Computed values

Calculations on an O atom (of a hydroxyl; neighbours In at 2.11 Å (which has 6 O), In at 2.24 Å (5 O); H at 0.976 Å; 0.98 Å from the defect) at interstitial H (charge -1; as a hydroxyl; nearest metals In at 2.6 Å, In at 2.7 Å, Ga at 2.9 Å, Ga at 3.0 Å and Ga at 3.2 Å) in amorphous ternary oxide containing indium and gallium in a mole ratio of 1 to 2 with HSE06 ΔSCF on r2SCAN geometries (remark: a learned potential made the glass; metals trap two of the electrons, and in HSE06 such forms are almost never as stable as charge +1; includes a lasting rearrangement of the glass; without the cell's charged background, about 0.2 eV higher per unit of positive charge) yield an O 1s core-level binding energy shift relative to the O average in the defect-free film of 0.40 eV.

Calculations on a complex of a Si monovacancy and interstitial H in 4H-SiC (4H polytype, charge 0, spin 3/2, on the hexagonal site of Si, about C3v symmetry, nucleus: C with 1 H at 1.11 Å and 3 Si at 1.87 Å, 3.34 Å from the atom with the most spin) with DD-PBE0 on HSE06 geometries (remark: a state with opposed spins is lower; not HSE06's ground state) yield an isotropic ¹³C hyperfine coupling constant of 6.43 MHz, an anisotropic ¹³C HFC A$_{aniso}$ (A∥ = A$_{iso}$ + 2A_aniso) of 1.65 MHz and an integrated spin magnetization in the atom's Voronoi volume of 0.041 electrons.

Calculations on the reaction Ir(acac)(CO)2* → Ir(CO)2* + acac* on Ir(111) precovered with 1.2 acac per nm² (1.61 nm² cell, acac: acetylacetonate) with rev-vdW-DF2 (remark: the saddle has no imaginary mode on a rigid slab; DFT didn't follow the whole path) yield an Ir-O bond length in the transition state (breaking bond) of 2.42 Å, a total net Bader charge of the adsorbed species in the TS geometry of -0.51 e and a zero-point energy contribution to the forward activation barrier of -0.04 eV.

With rev-vdW-DF2 on r2SCAN+rVV10 geometries, we obtain for one CO molecule in hydrogenated amorphous silicon nitride (SiN:H) with 20% H (modelled as Si44N62H26) (at one cell's lowest site, centred 2.91 Å from the nearest atom of the undisturbed glass, closest contact C to H 2.39 Å) (remark: not checked against measurements; the glass is a bond-switching model; for the intact gas, which may also react with the glass) an incorporation energy relative to the isolated gas species (negative if bound) of -0.42 eV.